compound  symmetry  system  theory  remark  result
monoclinic ZrO2  P21/c  Nb on Zr's site next to Sr on Zr's site, charge -2, spin 1/2, about C1 symmetry, nucleus: O with 1 Nb at 2.04 Å and 2 Zr at 2.08 to 2.14 Å, 2.04 Å from the atom with the most spin  r2SCAN on HSE06 geometries  in a test radical the isotropic part was over 25% off the all-electron value  isotropic hyperfine parameter a for ¹⁷O -0.48 MHz; anisotropic ¹⁷O hyperfine coupling constant b (A∥ = a + 2b) -3.25 MHz
the reaction Al(N(CH3)2)* + H* → Al* + HN(CH3)2* on Al-terminated NiAl(100)  -  -  harmonic transition-state theory on rev-vdW-DF2  this method missed its lab check on barriers; the saddle is only one stage's, and another may be higher; DFT didn't follow the whole path  log10(k$_{f}$/s⁻¹) at 200 °C, per site at unit coverages -0.7; log10(k$_{f}$/s⁻¹) at 300 °C, per site at unit coverages 1.9; log10(k$_{f}$/s⁻¹) at 400 °C, per site at unit coverages 3.7; log10 of the reverse reaction rate per site in s⁻¹ at unit coverages and 300 °C 4.6
Mn substituting for Cu at the Σ5 (310)[001] symmetric tilt grain boundary in θ-CuAl2  -  solute concentration per unit boundary area: 1.1 nm⁻²  LDA  may include another fault beside the boundary; the solute's site lies off the boundary plane; the functionals differ on the solute's moment  magnetic moment of the Mn impurity 1.26 μB
reaction Ru(CH3)Cp(CO)2* → Ru(CH2)Cp(CO)2* + H* on Ru(0001) precovered with 10.1 O per nm²  -  cell cross-section 1.59 nm^2  rev-vdW-DF2  this method missed its lab check on clean surfaces' barriers  intrinsic activation energy of the surface step, from the adsorbed reactant 1.51 eV
alpha-Al2O3  R-3c  Co on Al's site, net spin 2 μB at charge 0 and 3 μB at charge -1, in a metastable form at charge 0  HSE06  a lower electronic state was found; such energies were too low in their lab check  vertical emission energy for radiative capture of an electron by the defect in charge state 0 4.09 eV; vertical absorption energy for exciting an electron from the defect at charge -1 to the conduction band 6.82 eV; E$_{em}$ for hole capture at q = -1 (vertical, if radiative) 1.29 eV; E$_{opt}$ (vertical), hole photoionization to the valence band from charge 0 4.02 eV
gas-phase oxidative addition CuCp + SiH2Cl2 → CuH(SiHCl2)Cp  -  -  ωB97M-V//ωB97X-D3(BJ)  this method missed its lab check on activation energies; part of the path wasn't followed, so the barrier may be higher  H(TS) − H(reactants) at 298 K, triplet path, reactants at infinite separation 179.0 kJ/mol
diamond-cubic Ge  -  complex of the O interstitial and a substitutional N atom, at the measured lattice, charge 0, spin 1/2, about C1 symmetry, nucleus: Ge with 4 Ge at 2.44 to 2.45 Å, 2.45 Å from the atom with the most spin  r2SCAN on HSE06 geometries  rough, as it's sensitive to the k-mesh; the isotropic part lacks core polarization  isotropic component of the germanium-73 hyperfine tensor -4.02 MHz; anisotropic ⁷³Ge hyperfine coupling constant b (A∥ = a + 2b) -2.02 MHz
4H-SiC(0001), with one H on each top Si atom, after replacing 12.2 H per nm² by Cl  -  removal of one surface atom as SiCl(g), 0.98 nm² cell  HSE06//r2SCAN+rVV10  not checked against measurements; a rebuilt layer, which a real surface needn't reach; an upper bound; on the hexagonally stacked one of this polytype's two terraces  removal energy at the easiest site found, with any ligands taken from the surface 8.05 eV
short-circuited W(110)/Pca2_1-Hf$_{0.5}$Zr$_{0.5}$O$_{2}$(001)/W(110) heterostructure  -  8 cation planes, ordered alloy, bcc W strained to the film, abrupt single-domain model, polarization relative to cubic fluorite, pointing from bottom to top, one extra O atom between cation planes 1 and 2 from the bottom, one per 79 Å², neutral cell  r2SCAN+rVV10  not checked against measurements  energy to add one O relative to O$_{2}$ at 0 K, uncorrected -1.01 eV; defect-induced Bader electron gain of the bottom electrode's own atoms -0.38; defect-induced change in total Bader electron population of the top electrode's host atoms -0.15; Bader charge of the added O -1.24 e
InGaZnO$_{4}$ in the amorphous state  -  Ga atom (bonded to 5 O; 3.29 Å from the defect) at an O vacancy with one H 2.1 Å away (charge -1; as H on metal; the missing O was bonded to 1 Ga and 2 Zn; the metals nearest to the vacant site are Zn at 1.4 Å, Ga at 1.6 Å, Zn at 2.8 Å, Zn at 3.4 Å and Zn at 3.6 Å)  r2SCAN  such values missed their lab check; a learned potential made the glass; metals trap two of the electrons, and in HSE06 such forms are almost never as stable as charge +1  ⁷¹Ga NMR quadrupolar coupling parameter C_Q -16.7 MHz; EFG asymmetry parameter η 0.09
monoclinic Ga$_{2}$O$_{3}$  -  complex of a N atom occupying an O lattice site and a Ge atom occupying a Ga lattice site, charge +1, spin 1/2, on the Ga site with 4 O at a mean 1.84 Å and the O site with 3 Ga at a mean 1.87 Å, about C1 symmetry, nucleus: Ga with 4 O at 1.83 to 1.86 Å, 3.42 Å from the atom with the most spin  DD-PBE0 on HSE06 geometries  the sign means little, as η is near 1  ⁶⁹Ga quadrupole coupling constant -16.4 MHz
bare W(110)  -  surface W atom (bonded to 10 W, and to Cl of the adsorbate; level with the adsorbate-free surface's top heavy atom; one of 3 alike) beside intact adsorbed SiCl4, coverage 0.88 per nm²  PBEsol ΔSCF on r2SCAN+rVV10 geometries  its lab check passed, but had no case like this; at best metastable, as a reacted form is lower  W 4f7/2 binding energy (referenced to the Fermi level, calibrated to one measured line) 31.23 eV; tungsten 4f7/2 core-electron binding energy shift (ΔCEBE) from the same level in the substrate -0.16 eV
OsAl  Pm-3m  free-standing 0.96 nm diameter [111] nanowire, 28 atoms per repeat, as Al14Os14  PBEsol on rescaled r2SCAN geometries  functionals differ widely on its moments  highest atom-resolved magnetic moment 0.29 μB; min. on-site moment μ$_{min}$ (negative if antiparallel to μ$_{max}$) 0.00 μB; net magnetic moment per 28-atom cell (sum of atomic moments) 1.30 μB
cubic diamond (C)  -  complex of a monovacancy and a substitutional N atom, total spin moment of 2 μB in the -1 charge state and 1 μB in the -2 charge state  r2SCAN  from an extrapolated curve; such barriers missed their lab check, and real ones can be far lower  nonradiative electron capture barrier in the Marcus approximation, charge state -1 before capture 0.01 eV
bare Mo(110)  -  ordered monolayer of the sulfonic acid C6H6O3S (R-SO3H → RSO3* + ½ H2, R = phenyl), 3.58 molecules per nm², 1 per cell  rev-vdW-DF2  this kind of calculation missed its lab check  SAM thickness (uncoated surface's top atom to molecules' top atom, H atoms excluded) 7.2 Å
fluorinated monoclinic ZrO2(-111), with 18.0 F per nm²  -  reaction Zr* + 4 F* + 4 CF3COOH(g) → Zr vacancy + Zr(CF3COO)4(g) + 4 HF(g) at a top Zr atom (originally bonded to 6 F; already out on the surface, 6.4 Å from its lattice site), in a rebuilt form of the surface, 1.33 nm² cell  r2SCAN+rVV10  this method missed its lab check on which materials etch; the surface has many rebuilt forms, and lower ones may exist; the surface is metastable, as it has a lower form  overall ΔE per removed atom 3.28 eV
Ta(110) surface, no adsorbates or surface termination groups  -  reaction Cl* + SiMe3* → SiMe3Cl (ligand's removal by a reducing agent's fragment; following SiMe3Cl → SiMe3* + Cl*; the grafted Si is bonded to three Ta of the surface), periodic surface cell, 1.23 nm²  transition-state theory on rev-vdW-DF2//r2SCAN+rVV10  not checked against measurements; the products lie above the transition state  log10 of the rate coefficient for crossing the barrier, in s⁻¹, at 100 °C -13.8; log10 of the rate coefficient for crossing the barrier, in s⁻¹, at 200 °C -8.0; log10 of the rate coefficient for crossing the barrier, in s⁻¹, at 300 °C -4.2; log10 of the rate coefficient for crossing the barrier, in s⁻¹, at 400 °C -1.5
gas-phase reaction of In(CH$_{3}$)$_{3}$ with (CH$_{3}$)$_{3}$CNH$_{2}$ to form In((CH$_{3}$)$_{3}$CNH)(CH$_{3}$)$_{2}$ by proton transfer and CH$_{4}$ elimination  -  -  ωB97X-D3(BJ)  -  r(In–N) for the bond formed in the first product 2.02 Å; MBO of the newly formed In–N bond in product 1 1.04; Hirshfeld charge of In in the first product 0.58 e; distance between the newly bonded H and C atoms in the second product 1.10 Å; second-product Mayer bond order for the newly created H–C bond 1.00
otherwise H-covered Si(110)  -  band of the symmetric C-H stretch of CH3 bonded to Ga (mixed with the symmetric C-H stretch of CH3 bonded to Si; 2 modes per cell) at the reacting site after the step Ga(CH3)3(g) → Ga(CH3)2* + CH3* (at two bonded surface atoms (bare Si and bare Si)), 1.3 nm² cell  PBEsol  not checked against measurements; the product may have lower forms; rough, from few k-points  I$_{IR}$ per cell (in-plane, x + y) 8.4 km/mol
indium aluminum arsenide In$_{3}$AlAs$_{4}$  P-43m  Fe interstitial, chemically ordered alloy, growth conditions giving the lowest formation energy, Δμ(Fe) = -0.01 eV with respect to elemental Fe  r2SCAN+rVV10 with HSE06 band edges  a lower state may be missing; not checked against measurements  ΔE$_{f}$(q = +3) with the Fermi energy at the VBM 0.87 eV; ΔE$_{f}$(q = +2) with the Fermi energy at the VBM 0.80 eV; ΔE$_{f}$(q = +1) with the Fermi energy at the VBM 1.36 eV; formation energy with the Fermi level at midgap 1.84 eV
a shorted capacitor of tetragonal (P4mm) PbZr0.5Ti0.5O3 (001) between Ir-ended IrAl(001) electrodes  -  17 cation planes thick, ending in (Zr,Ti)O2, ordered alloy, CsCl-type IrAl strained to fit the film, abrupt single-domain model, at the interface that the polarization points toward  r2SCAN+rVV10  not checked against measurements; the electrode is strained by up to 5.7%  areal density of Zr(film)–Ir(electrode) contacts 12.6 per nm²; shortest distance from a film zirconium atom to an electrode iridium atom 2.76 Å; average length of interfacial contacts between Zr atoms of the film and Ir atoms of the electrode 2.76 Å; areal density of Zr(film)–Al(electrode) contacts 3.1 per nm²; shortest distance from a film zirconium atom to an electrode aluminum atom 3.35 Å; average length of interfacial contacts between Zr atoms of the film and Al atoms of the electrode 3.35 Å
amorphous In-Zn oxide (In:Zn = 1:5)  -  Zn atom (bonded to 4 O; 2.74 Å from the defect) at interstitial H (charge +1; as a hydroxyl; nearest metals Zn at 2.2 Å, Zn at 2.4 Å, Zn at 2.4 Å, Zn at 2.7 Å and In at 2.7 Å)  LAK on r2SCAN geometries  such values missed their lab check; a learned potential made the glass; includes a lasting rearrangement of the glass  C_Q(⁶⁷Zn) 10.8 MHz
a Si vacancy near the interface of SiO2 on Si(001) (model 3)  -  2.0 Å into the Si from interface 2, at a site bonded to 4 Si  r2SCAN  one site in one model; a nearby site is lower; a lower state of another sort isn't counted; the defect moves or rebonds away from this site; includes a wider rearrangement of the stack; not converged with the cell's size; the same calculation in HSE06 missed its lab check  effective U for charge state +1 -0.80 eV
a 6-atom Sb cluster on Rh(111)  -  unreacted with the surface  PBEsol  the same calculation in r2SCAN+rVV10 missed its lab check; a larger cell may hold a lower, longer shape  energy difference between heaped or upright and flat-lying structures (former minus latter) 5.08 eV
cuprite Cu$_{2}$O  -  complex of a Zn atom occupying a Cu lattice site and a Zn atom occupying a Cu lattice site, charge 0, atom: Zn with 2 O at 1.96 Å and 1 Zn at 2.34 Å, part of the defect  r2SCAN  -  Zn Bader charge q (ground state) 0.69 e
In-Zn-O in the amorphous phase (In:Zn at. ratio 5:1)  -  In atom (bonded to 5 O at 2.05 to 2.34 Å), undefected host, quenched structure no. 4  r2SCAN with semicore states  such values missed their lab check, which had only other elements; a learned potential made the glass  indium-115 quadrupolar coupling C_Q -387 MHz
Ag(111) surface under 1.5% biaxial tension  -  -  RPBE  -  workfunction 4.2 eV
gas-phase dissociation SbCl2(NEtMe) → SbCl(NEtMe) + Cl  -  -  r2SCAN-D4//ωB97X-D3(BJ)  not checked against measurements  ΔE$_{diss}$(0 K) 3.51 eV
TiO$_{2}$ (anatase, 16 f.u.) with Nd on 1 of the Ti sites and F on 1 of the O sites  -  most stable of the configurations tested, unstressed P1 structure, axes as in ideal anatase with a ≤ b, single-domain constant-strain values at 0 K  r2SCAN+rVV10 with PBEsol's Born charges and ε∞  this method missed its lab check; the cell is polar, so this may be a frozen ferroelectric's response  isotropic average of the static dielectric tensor 46.9; static dielectric constant along a 49.1; ε$_{b}$(0) 61.4; c-axis static κ 30.2
cyclo[CCH2CH2CHCHCH2CH2CH] adsorbed on Ir(100)  -  -  rev-vdW-DF2  some starts fell apart, so it may be short-lived  total net Bader charge summed over the adsorbate atoms -0.27 e; change in work function due to adsorption of one adsorbate per 1.19 nm² -1.26 eV; maximum harmonic vibrational wavenumber of the adsorbate 2993 cm⁻¹
HBr adsorbed on zinc-blende ZnS(110) bearing a 1:1 H$_{2}$S:top-Zn layer in which one third of the H$_{2}$S is dissociated into SH and H  -  intact molecule, surface coverage 0.82 nm^-2  ωB97M-V//r2SCAN+rVV10  not checked against measurements; at best metastable, as a reacted form is lower in r2SCAN+rVV10  adsorbate binding energy E$_{b}$ (more negative = stronger binding) -0.32 eV
alpha-quartz O$_{2}$Si  P3$_{2}$21  complex of a Zr atom occupying a Si lattice site and a B atom occupying a Si lattice site, minimum-energy configuration at every charge state  HSE06  not checked against measurements  ε(0/−1) − E$_{v}$ 2.04 eV; shift per unit pressure of the (0/-1) defect level measured from the valence band edge, E$_{T}$ − E$_{V}$ 10 meV/GPa; ∂(E$_{CBM}$ − ε(0/-1))/∂P 95 meV/GPa